Compound  Space group  Theory  Remark  Energy of formation [eV/atom]
In5GaN2P2As2  P1  hybrid DFT (HSE06)  -  -0.1
Tl₂Na₂TiTe₄  C222, #21  hybrid DFT (HSE06)  -  -0.7
ordered BeZnSe₁.₅S₀.₅  Cm, #8  WC  doubtful: it includes the strain energy of another functional's geometry  -0.8
HfNb₃CN₃  Pm3̄m, #221  hybrid DFT (HSE06)  -  -1.1
HfZr₂Se₃Te₃  Cm, #8  hybrid DFT (HSE06)  doubtful: it includes the strain energy of another functional's geometry  -1.3
ordered Mg₀.₂₅Zn₀.₇₅S  P4̄m2, #115  DFT (PBEsol)  -  -1.0
In2GaP2As  Cm  DFT (PBEsol)  -  -0.2
ordered Zn₀.₇₅Cd₀.₂₅O₂  R3̄, #148  DFT (PBEsol)  -  -0.7
Cd2SnPbAs4  I-42m  DFT (r2SCAN)  -  -0.1
La4TeSe3S2  Pm  PET-OMat-S+D3(BJ) (machine-learned potential)  -  -1.9
NaInBr₄  I4̄, #82  DFT (r2SCAN)  -  -1.4
Fe₉SnSi₂  Immm, #71  MACE-MPA-0 (machine-learned potential)  -  -0.2